Calculated properties

| Formula | Space group | System | Functional | Remark | Result |
|---|---|---|---|---|---|
| α-quartz SiO2 | P3221 | Fe(Si), charge 0, spin 2, about C2 symmetry, nucleus: O with 2 Si at 1.61 to 1.62 Å, 3.51 Å from the atom with the most spin, mean of 2 alike | HSE | - | isotropic ¹⁷O HFCC -0.44 MHz; ¹⁷O anisotropic HFCC A_aniso (A∥ = A_iso + 2A_aniso) -0.28 MHz; nuclear quadrupole coupling constant of ¹⁷O -5.50 MHz; quadrupolar asymmetry parameter ηQ 0.18; net spin within the atom's Voronoi cell 0.001 electrons; p contribution to the site's PAW-sphere spin magnetisation 0.001 electrons |
| m-HfO2 | - | P(O), charge 0, spin 1/2, on the O site with 3 Hf at a mean 2.08 Å, about C1 symmetry, nucleus: O with 4 Hf at 2.16 to 2.24 Å, 2.76 Å from the atom with the most spin | DD-PBE0 on HSE06 geometries | this charge is never the stable one | isotropic ¹⁷O HFCC -40.0 MHz; ¹⁷O anisotropic HFCC A_aniso (A∥ = A_iso + 2A_aniso) -10.4 MHz; nuclear quadrupole coupling constant of ¹⁷O -0.54 MHz; net spin within the atom's Voronoi cell 0.077 electrons |